Calculated properties

formula	case	functional	remark	average magnitude of C_Q(⁶⁷Zn) over 7 such Zn sites [MHz]	unsigned ⁶⁷Zn QCC (C_Q), min. over 7 Zn sites [MHz]	greatest magnitude of C_Q = e²qQ/h for ⁶⁷Zn among 7 sites where the species is Zn [MHz]	standard deviation (1σ) of the magnitude of the ⁶⁷Zn quadrupolar coupling constant C_Q over 7 Zn sites [MHz]
low-density a-InGaZnO4 (ρ = 4.75 g/cm³)	metal with a share of the trapped electrons at interstitial H (charge -1; with two electrons trapped on metals)	LAK on r²SCAN geometries	such values missed their lab check; a learned potential made the glass; most sites may ionize in a larger cell; some sites include a lasting rearrangement of the glass; most sites are probably less stable than at charge +1	28.6	17.0	42.6	9.9